formula & symmetry & case & functional & cell volume per atom [Å³/atom] \\
\hline
Tc2Al & I4/mmm & uniaxial [001] strain of -2.25% & PET-OMAD-S (machine-learned potential) & 13.7 \\
HgCd5Se2Te4 & P3m1 & - & PET-OMat-S (machine-learned potential) & 34.3 \\